{"formula": "ScTi3In3", "sg": "P63/m", "xc": "PBEsol", "DOS within ~0.4 eV of EF [states/eV per atom]": 1.023}
{"formula": "Cd6SSe2Te3", "sg": "P-4m2", "case": "neutral Cd vacancy defect (site 1 of 3), 24-atom cell, from the pure elements", "xc": "HSE06", "remark": "doubtful: the cell, or its vacuum, may be too small for this result", "E_form [eV]": 2.65}
{"formula": "Sc2Ag2SnS6", "sg": "C2/m", "case": "(010) surface plane, 16.7 Å film", "xc": "HSE06", "remark": "doubtful: it includes the strain energy of another functional's geometry", "surface energy [J m⁻²]": 0.76}
{"formula": "Li3Ba2NbN4", "sg": "C2/c", "case": "(001) surface plane, 14.3 Å film", "xc": "PBEsol", "electron affinity (EA) [eV]": 1.34}
{"formula": "BaTiO3", "sg": "P21/m", "case": "Y at the Ba position, 1 in 6", "xc": "BEEF-vdW", "remark": "doubtful: it includes the strain energy of another functional's geometry", "energy of substitution [eV]": 0.27}
{"formula": "Cs2TaBr2Cl2I2", "sg": "Fmmm", "xc": "HSE06", "ΔEf [eV/atom]": -1.47}
{"formula": "Y6NiSb2", "sg": "P-62m", "xc": "PBEsol", "remark": "doubtful: the average over energy may be far from the value at the Fermi level itself, and can even change the other way", "DOS within ~0.4 eV of EF [states/eV per atom]": 1.216}
{"formula": "SrMnTeO6", "sg": "P312", "case": "(11-20) surface plane, 7.6 Å film", "xc": "PBEsol", "electron affinity (EA) [eV]": 5.31}
{"formula": "Mo2Pd10Cu3Ag", "sg": "Amm2", "xc": "HSE06", "calculated band-gap energy [eV]": 0.00}
{"formula": "Sr3CaY2O6", "sg": "Cm", "xc": "MACE-MPA-0 (machine-learned potential)", "polycrystalline transverse sound velocity [km s⁻¹]": 3.336, "Debye temperature derived from elastic moduli [K]": 433.3}
{"formula": "Sc5Ru4Pt", "sg": "P4/mmm", "case": "(101) surface plane, 12.5 Å film", "xc": "PBEsol", "DOS within ~0.2 eV of EF [states/eV per atom]": 0.761}
{"formula": "T-YNbO4", "case": "Mn at the Nb position, 1 in 10", "xc": "PBEsol", "energy of substitution [eV]": 4.98}